We ran DFT-r2SCAN on orthorhombic Ce3Ni4Si4 (space group Immm) and found that its mean Ce Bader volume is 19.5 Å3, its mean Ni Bader volume is 15.3 Å3 and its mean Si Bader volume is 17.3 Å3.
When hexagonal Zr3RhPt2Al3 (space group P-62m) is calculated with DFT-r2SCAN, the mean Zr Bader volume is 13.8 Å3, the mean Rh Bader volume is 30.3 Å3, the mean Pt Bader volume is 29.8 Å3 and the mean Al Bader volume is 9.0 Å3.
We ran r²SCAN+U on monoclinic Mn2(SO4)3 (space group C2/c) and found that its mean Mn Bader volume is 8.7 Å3, its mean S Bader volume is 3.5 Å3 and its mean O Bader volume is 15.2 Å3.
We ran r²SCAN+rVV10 on tetragonal Sn4GeSe5 (space group I4) and found that its mean Sn Bader volume is 23.5 Å3, its mean Ge Bader volume is 19.9 Å3 and its mean Se Bader volume is 29.6 Å3.
When rhombohedral K3Tl3PbBr8 (space group R-3m) is calculated with r²SCAN+rVV10, the mean K Bader volume is 21.9 Å3, the mean Tl Bader volume is 33.5 Å3, the mean Pb Bader volume is 25.4 Å3 and the mean Br Bader volume is 42.6 Å3.
We ran DFT-r2SCAN on orthorhombic Ca3Ir2Si3 (space group Pnma) and found that its mean Ca Bader volume is 14.0 Å3, its mean Ir Bader volume is 29.3 Å3 and its mean Si Bader volume is 20.8 Å3.
We ran DFT-r2SCAN on orthorhombic Ag8GeS6 (space group Pmn21) and found that its mean Ag Bader volume is 19.1 Å3, its mean Ge Bader volume is 12.4 Å3 and its mean S Bader volume is 22.8 Å3.
When orthorhombic C2H6Cd3I6N2O2 (space group Pnnm) is calculated with r²SCAN+rVV10, the mean Cd Bader volume is 18.0 Å3, the mean C Bader volume is 7.2 Å3, the mean O Bader volume is 16.8 Å3, the mean N Bader volume is 19.2 Å3, the mean H Bader volume is 4.4 Å3 and the mean I Bader volume is 45.9 Å3.